Formula, Symmetry, Theory, Bulk modulus B [GPa]
Y2Si3 (yttrium silicide), Cmcm, r2SCAN meta-GGA, 94